Simulation summary

| Crystal | Theory | Remark | ΔE_ads relative to the free atom, after incorporation into or rearrangement of the surface [eV] |
|---|---|---|---|
| a single W adatom at a B step (with a triangular microfacet) of Ru(0001) | GGA-PBEsol | the same calculation in r2SCAN+rVV10 missed its lab check on metal adatoms; one such structure, met by chance | -8.469 |
| a single W adatom on Au(111) under 1.5% of biaxial compression | r2SCAN+rVV10 | this method missed its lab check on metal adatoms; one such structure, met by chance | -4.856 |